DFT results

O monovacancy near the interface of SnO(001) capped with amorphous Al₂O₃, d = 1.5 Å from interface 2 into a-Al₂O₃, local coordination 3 × Al; HISS (remark: one site in one model; one charge is only metastable; a lower structure may be missing; the same calculation in HSE06 missed its lab check); (+2/+1) charge transition level above the VBM of SnO -0.21 eV; (+2/0) charge transition level above the VBM of SnO -0.24 eV